Compound  Case  Method  Remark  log₁₀(k1/s⁻¹), forward step, per site with θ = 1 for each adsorbed reactant, T = 200 °C  log₁₀(k1/s⁻¹), forward step, per site with θ = 1 for each adsorbed reactant, T = 300 °C  log₁₀(k1/s⁻¹), forward step, per site with θ = 1 for each adsorbed reactant, T = 400 °C  log10 of the reverse rate coefficient in s⁻¹ per surface site at 300 °C, for unit coverages of the reacting species
reaction HCOOH* + I* → HCOO* + HI* on the Mo(111) surface  -  harmonic transition-state theory on optB88-vdW//rev-vdW-DF2  the same calculation in rev-vdW-DF2 missed its lab check on barriers  -1.7  0.9  2.6  11.7
reaction Ru(tmm)* + O* → Ru(CH2C(CH)CH2)* + OH* on Ru(10-15)  tmm: trimethylenemethane  harmonic transition-state theory on r2SCAN+rVV10//rev-vdW-DF2  the same calculation in rev-vdW-DF2 missed its lab check on barriers  -5.9  -2.7  -0.4  -0.9